Calculated properties

According to DFT-PBEsol, Ge3Si3N8 (space group P-6) (+3% uniaxial strain along [0001], other dimensions held) (remark: doubtful) has an elastic strain energy of 13.92 meV per atom.
According to CHGNet 0.3.0 (machine-learned potential), a freestanding sheet of BiSb5Se3Te6 (+0.75% uniaxial strain along a shortest lattice vector) has an elastic strain energy of 0.056 meV per atom and a uniaxial membrane stress (negative in compression) of 0.086 N/m.
At the rev-vdW-DF2 level, GeBi2Sb2Te7 (space group P-3m1) (-4.5% uniaxial strain along [11-20]) shows an elastic strain energy of 11.81 meV per atom and a σ_uniaxial (tensile > 0) of -2.620 GPa.
At the SevenNet-l3i5 (machine-learned potential) level, GeSnSi4N8 (space group P1) (-2.4% uniaxial strain along [100]) shows an elastic strain energy of 7.188 meV per atom and a σ_uniaxial (tensile > 0) of -8.751 GPa.
According to DFT (LDA), a freestanding sheet of MoSSe (+6% biaxial strain in its plane) has an elastic strain energy of 96.25 meV per atom and an average in-plane stress (tensile positive) of 7.755 N/m.
At the Stillinger-Weber (force field) level, Cd3ZnS2Se2 (space group R3m) (+1.5% biaxial strain in the (11-20) plane) shows an elastic strain energy of 4.336 meV per atom and a mean in-plane stress σ_∥ (positive = tensile) of 1.825 GPa.
According to PBE+D3, LaBiAl2O6 (space group I-42m) (+1.5% biaxial strain in the (001) plane) has an elastic strain energy of 4.253 meV per atom and a mean in-plane stress σ_∥ (positive = tensile) of 4.236 GPa.
According to DFT (LDA), 10H-zinc sulphide (+1.5% uniaxial strain along [0001]) has an elastic strain energy of 1.637 meV per atom and a σ_uniaxial (tensile > 0) of 1.850 GPa.
At the optB86b-vdW level, Sc2AlN3 (space group I4/mmm) (+3% uniaxial strain along [110]) shows an elastic strain energy of 8.882 meV per atom and a σ_uniaxial (tensile > 0) of 8.744 GPa.
At the DFT-PBE level, YGaAl4N6 (space group Cm) (-0.5% biaxial strain in the (001) plane) shows an elastic strain energy of 0.653 meV per atom and a mean in-plane stress σ_∥ (positive = tensile) of -1.671 GPa.
According to PBE+D3(BJ), In2SeS (space group R3m) (+0.75% biaxial strain in the (0001) plane) has an elastic strain energy of 0.720 meV per atom and a mean in-plane stress σ_∥ (positive = tensile) of 0.578 GPa.
According to EAM (force field), W7Mo (space group C2/m) (+2.4% biaxial strain in the (001) plane, other dimensions held) has an elastic strain energy of 37.49 meV per atom and a mean in-plane stress σ_∥ (positive = tensile) of 14.87 GPa.